celestine (SrSO4) in Pnma, (100) surface, ending in O over Sr, from the bulk band edges
functional: HSE
electron affinity (EA): -0.97 eV

Ag2 S3 Si1 in P21/c, #14, (0 1 0)-oriented surface, top layer Ag, then S, half a plane of S, S, Si and Ag, from the bulk band edges
functional: r²SCAN
electron affinity (EA): 4.04 eV

Ag1 As1 O5 Zr1 in C2/c, #15, (1 1 -1)-oriented surface, top layer O, then Zr, from the bulk band edges
functional: r²SCAN
electron affinity (EA): 4.02 eV

anti-Ruddlesden-Popper Sr4P2O in I4/mmm, (101) surface, ending in SrO over Sr, from the bulk band edges
functional: r2SCAN+rVV10
electron affinity (EA): 0.93 eV

CuInGeSe4 in I-4, (100) surface, ending in half a plane of Se over half a plane of Se and CuInGe, from the bulk band edges
functional: HSE
electron affinity (EA): 4.64 eV

magnesium cadmium oxide MgCd4O5 in I-4, #82, (2 1 0)-oriented surface, top layer O, then MgCd4O3, from the bulk band edges
functional: r²SCAN
electron affinity (EA): 5.28 eV

gallium chromium tin oxide GaCrSnO6 in P42nm, #102, (1 1 0)-oriented surface, top layer O, then 2 O, from the bulk band edges
functional: HSE
electron affinity (EA): 5.62 eV

magnesium tin oxide Mg3Sn2O7 in Cmc21, #36, (1 1 0)-oriented surface, top layer O, then Mg and O, from the bulk band edges
functional: HSE
electron affinity (EA): 3.62 eV

strontium nickel niobium oxide Sr3NiNb2O9 in P-3m1, #164, (0001)-oriented surface, top layer half a plane of Ni, then SrO3, from the bulk band edges
functional: HSE
electron affinity (EA): 1.22 eV

H2 O3 P1 Rb1 in P21/c, #14, (0 1 1)-oriented surface, top layer H, then H2O4, from the bulk band edges
functional: HSE
electron affinity (EA): -0.44 eV

orthorhombic Y2Mo3O12 in Pbcn, #60, (0 1 1)-oriented surface, top layer 2 O (out of 3 O), then Mo (out of MoO), O (out of MoO), O, O, O, O, O (out of 3 O), O, Y2Mo2, 6 O, Y2Mo2, O, 3 O, O, O, O, O, MoO, MoO, O, O, O, O, 3 O and O, from the bulk band edges
functional: HSE
electron affinity (EA): 3.82 eV

type-I clathrate Si in Pm-3n, (110) surface, ending in 2 Si over 2 Si, Si and Si, from the bulk band edges
functional: HSE
electron affinity (EA): 3.55 eV
measured: Si (Fd-3m): electron affinity 4.018 eV (single crystal)

K2(OH)Br in P21/m, (100) surface, ending in H over Br, from the bulk band edges
functional: r²SCAN
electron affinity (EA): 1.22 eV

N2 Se1 Zr2 in P63/mmc, #194, (0001)-oriented surface, top layer half a plane of Se, then Zr, from the bulk band edges
functional: HSE
electron affinity (EA): 5.42 eV

F2 N1 P1 in Cmc21, #36, (1 0 0)-oriented surface, top layer F, then PN, from the bulk band edges
functional: r2SCAN+rVV10
electron affinity (EA): 1.28 eV

Cr1 H6 O6 Rb3 in R-3c, #167, (01-12)-oriented surface, top layer half a plane of Rb, then H, from the bulk band edges
functional: r2SCAN+U
electron affinity (EA): 0.10 eV

potassium platinum bromide K2PtBr4 in P4/mmm, #123, (1 1 1)-oriented surface, top layer Br, then K2PtBr2, from the bulk band edges
functional: HSE
electron affinity (EA): 3.77 eV

LiMo3O4(PO4)3 in P-1, (010) surface, ending in 2 O (out of 3 O) over O, O (out of 3 O) and 2 P, from the bulk band edges
functional: HSE
electron affinity (EA): 7.10 eV

hafnium zirconium oxide Hf3ZrO8 in P1, #1, (1 0 -1)-oriented surface, top layer 2 O, then O and Zr, from the bulk band edges
functional: r²SCAN
electron affinity (EA): 1.61 eV

chalcopyrite CdSnP2 in I-42d, #122, (1 1 0)-oriented surface, top layer CdSnP2, then CdSnP2, from the bulk band edges
functional: r2SCAN+rVV10
electron affinity (EA): 4.54 eV
measured: CdSnP2 (chalcopyrite, I-42d): electron affinity 4.41 eV

H8 N4 Te1 Zn1 in P21, #4, (0 0 1)-oriented surface, top layer H, then H (out of HTe), NH (out of N2H3), N, half a plane of H, NH2 (out of N2H3), H, Te (out of HTe) and Zn, from the bulk band edges
functional: r2SCAN+rVV10
electron affinity (EA): 0.89 eV

Al2WO6 in P42/mnm, (110) surface, ending in O (out of 3 O) over 2 O (out of 3 O) and Al4W2O6, from the bulk band edges
functional: HSE
electron affinity (EA): 5.73 eV

LaY(AsO4)2 in I-4, (101) surface, ending in Y over O, from the bulk band edges
functional: HSE
electron affinity (EA): 1.34 eV

copper gold selenide CuAuSe4 in P21/m, #11, (1 0 0)-oriented surface, top layer Cu, then Se, from the bulk band edges
functional: HSE
electron affinity (EA): 4.39 eV

Cu2 Se1 Te2 Zr1 in C2/m, #12, (1 0 0)-oriented surface, top layer Cu, then TeSe, from the bulk band edges
functional: HSE
electron affinity (EA): 4.13 eV

Mn2 O7 P1 V1 in Cm, #8, (0 1 0)-oriented surface, top layer Mn, then O, from the bulk band edges
functional: HSE
electron affinity (EA): 3.56 eV

mercury zinc sulfide Hg2ZnS3 in Cmc21, #36, (1 1 0)-oriented surface, top layer HgZnS, then S, from the bulk band edges
functional: HSE
electron affinity (EA): 4.97 eV

manganese scandium selenide MnSc2Se4 in Fd-3m, #227, (1 1 0)-oriented surface, top layer half a plane of Sc, then Se, from the bulk band edges
functional: r²SCAN
electron affinity (EA): 4.31 eV

ZrCuSiAs-type LaZnAsO in P4/nmm, #129, (1 0 1)-oriented surface, top layer La, then ZnO, from the bulk band edges
functional: r²SCAN
electron affinity (EA): 1.96 eV

magnesium vanadium oxide MgVO2 in R-3m, #166, (10-110)-oriented surface, top layer O, then MgV, from the bulk band edges
functional: r2SCAN+U
electron affinity (EA): 1.83 eV

lutetium bismuth oxide LuBiO3 in Pnma, #62, (0 1 0)-oriented surface, top layer half a plane of BiO, then O, from the bulk band edges
functional: HSE
electron affinity (EA): 1.36 eV

AgCuIn2S4 in I-42m, (001) surface, ending in half a plane of AgCu over 2 S, from the bulk band edges
functional: HSE
electron affinity (EA): 4.54 eV